Calculated properties

With r2SCAN, we obtain for AgTl5 [P4/mmm] a mean density of states in a window of roughly ±0.2 eV centred on EF of 0.504 states/eV per atom, a G_VRH of 4.25 GPa, a Young's modulus E in the Hill approximation of 12.25 GPa, a second-order elastic constant C11 of 38.92 GPa, a second-order elastic constant C12 of 33.30 GPa and a second-order elastic constant C13 of 32.74 GPa. With LAK, we obtain for Au3AsS4 [I-42m] a mean density of states in a window of roughly ±0.2 eV centred on EF of 0.076 states/eV per atom. Calculations on Ru8Al [I4/mmm] with PBEsol yield a mean density of states in a window of roughly ±0.2 eV centred on EF of 1.547 states/eV per atom. With r²SCAN+rVV10, we obtain for Cr3Sn [Pm-3n] a mean density of states in a window of roughly ±0.2 eV centred on EF of 0.881 states/eV per atom.